Computed values

DFT (PBEsol) run on Rb3P (P6/mmm) finished: ΔH_f = -0.1 eV/atom